Simulation summary

Task: estimate the result of a mean-field microkinetic model on optB88-vdW//rev-vdW-DF2 (worse than guessing on published processes) for thermal ALD of MoSi2 on Si-terminated hexagonal MoSi2(10-11) from MoH2Cp2, then Si2H6 (doses: 10 Pa for 2 s then 100 Pa for 10 s, with 5 s purges) (remark: this model missed its lab check; growth from the precursor alone may be false; the model has no sink for the precursor's carbon, so any that stays limits growth; saturation is unsure, as dense layers rebuild the surface; no growth of MoSi2; that may be false, as this functional puts deposition too far uphill).
Answer: net growth per cycle of molybdenum at a deposition temperature of 100 °C 0.00 atoms/nm² and net growth per cycle of silicon at a deposition temperature of 100 °C 0.0096 atoms/nm²